First-principles data

LDA run on tetragonal K₂PbTa₂O₇ in I4/mmm finished: ΔE_f = -2.68 eV/atom
SOGGA11 run on CaFe2Si2 in I4/mmm, -1% uniaxial strain along [001] finished: density of states within about 0.2 eV of the Fermi energy = 1.013 states/eV per atom, spin polarization ratio near the Fermi energy = -31.97 %, largest local magnetic moment (spin contribution) = 0.509 μB, magnetocrystalline anisotropy per atom (positive favours an easy axis over an easy plane) = 0.003 meV per atom, uniaxial magnetocrystalline anisotropy constant K_u (positive for easy axis) = 0.025 MJ/m³, orbital moment of the most magnetic element = 0.013 μB